compound  symmetry  method  result
RbAc2NpO6(O2)  No. 10  r2SCAN meta-GGA  atomic volume 17.0 Å³ per atom
Hf2CoIr2CuGa2  No. 115  r2SCAN meta-GGA  mean Bader charge on hafnium atoms 1.69 e; mean Bader charge on cobalt atoms -0.21 e; mean Bader charge on iridium atoms -1.78 e; mean Bader charge on copper atoms -0.24 e; mean Bader charge on gallium atoms 0.31 e
Rb4ScU3S8  No. 166  r2SCAN+rVV10  atomic volume 27.1 Å³ per atom
LaEuPd4P4  No. 123  r2SCAN meta-GGA  net magnetic moment μ 0.00 μB per atom